crystal	symmetry	system	functional	remark	result
ordered Zr0.5Ti0.5N	P-6m2	started as P3m1	DFT (PBEsol)	-	density of states within about 0.2 eV of the Fermi energy 0.279 states/eV per atom; ΔE (vs. P-6m2 phase) 0.00 meV per atom
ψ-Au3In2	-	+1% biaxial strain in the (0001) plane	DFT (PBEsol)	-	density of states within about 0.2 eV of the Fermi energy 0.297 states/eV per atom
WGeSi	I4mm	-	r2SCAN meta-GGA	-	density of states within about 0.2 eV of the Fermi energy 0.096 states/eV per atom
Ge2Mo3C3Sn2	P3m1	-	DFT (PBE)	-	density of states within about 0.2 eV of the Fermi energy 0.521 states/eV per atom
RuNiGe2	P2_1/m	-1.2% biaxial strain in the (001) plane	DFT (PBEsol)	-	density of states within about 0.2 eV of the Fermi energy 0.402 states/eV per atom; energy relative to the unstrained structure 3.387 meV per atom; average in-plane stress (σxx + σyy)/2 (tensile > 0) -3.060 GPa
Rb2AgMnF6	Fm-3m	-	DFT-LDA	-	density of states within about 0.2 eV of the Fermi energy 0.200 states/eV per atom; spin polarisation of the electronic states near the Fermi level 100 %; maximum local spin moment 3.947 μB
LuFeTe3	Pm-3m	on the lattice of LaFeTe3	AM05	-	density of states within about 0.2 eV of the Fermi energy 1.304 states/eV per atom; spin polarisation of the electronic states near the Fermi level -53.22 %; maximum local spin moment 2.529 μB
Co3Al	Immm	-	DFT (PBEsol)	-	density of states within about 0.2 eV of the Fermi energy 1.058 states/eV per atom; ⟨vF⟩ 2.636 10⁵ m/s; spin polarisation of the electronic states near the Fermi level -61.33 %; maximum local spin moment 1.553 μB
PtAgCu2	R-3m	+1.6% uniaxial strain along [0001]	vdW-DF-C09	-	density of states within about 0.2 eV of the Fermi energy 0.365 states/eV per atom
ZnPbF6	P4/mmm	-	DFT (PBE)	doubtful	density of states within about 0.2 eV of the Fermi energy 0.318 states/eV per atom
NiAl2	P-3m1	+0.5% biaxial strain in the (0001) plane	MS2	-	density of states within about 0.2 eV of the Fermi energy 0.404 states/eV per atom; energy relative to the unstrained structure 0.567 meV per atom; average in-plane stress (σxx + σyy)/2 (tensile > 0) 1.223 GPa
AgInTe2 (silver indium telluride)	R3m	-0.8% biaxial strain in the (11-20) plane	DFT (PBE)	-	density of states within about 0.2 eV of the Fermi energy 0.461 states/eV per atom; ⟨vF⟩ 6.150 10⁵ m/s
ZnPb2SiO5	P3m1	-	DFT (PBE)	-	density of states within about 0.2 eV of the Fermi energy 0.119 states/eV per atom
RuIr	Pm-3m	-	AM05	-	density of states within about 0.2 eV of the Fermi energy 2.340 states/eV per atom; ⟨vF⟩ 2.702 10⁵ m/s; maximum local spin moment 0.000 μB
NaSb	P4/mmm	on the lattice of NaBi	DFT (PBEsol)	-	density of states within about 0.2 eV of the Fermi energy 0.388 states/eV per atom; ⟨vF⟩ 10.11 10⁵ m/s
TaNb3C4	Pmmm	+3% uniaxial strain along [001], other dimensions held	DFT (PBE)	-	density of states within about 0.2 eV of the Fermi energy 0.358 states/eV per atom